First-principles data

diamond cubic Si [Fd-3m], Pt on Si's site next to interstitial O, charge -1, Cs symmetry, local vibrational mode: the 2nd highest of 2, mostly of atoms other than the defect's O / PBEsol at r2SCAN's lattice / harmonic vibrational frequency (64-site supercell, single k-point) 567 cm^-1
α-quartz SiO2, N_O-P_Si pair, charge 0, C1 symmetry, local vibrational mode: the 2nd highest of 3, mostly of atoms other than the defect's N and P, in a phonon gap / r²SCAN (remark: its lab check passed, but had no case like this) / wave number within the harmonic approximation 1020 cm^-1 / harmonic LVM frequency with one ¹⁶O located 1.58 Å from the defect P replaced by ¹⁸O 992 cm^-1